Calculated properties

We ran a mean-field microkinetic model on r²SCAN+rVV10//rev-vdW-DF2 (worse than guessing on published processes) on thermal ALD of iridium films on the Ir(211) substrate by sequential exposures to [Ir(acac)3] and NH3 (doses: 10 Pa for 2 s then 100 Pa for 10 s, with 5 s purges, acac: acetylacetonate) (remark: this model missed its lab check; every site acts as a step edge in the model; the model has no sink for the precursor's carbon, so any that stays limits growth; self-limited growth) and found that its net Ir growth per cycle (300 °C) is 0.96 atoms/nm² and its net Ir growth per cycle (400 °C) is 0.94 atoms/nm².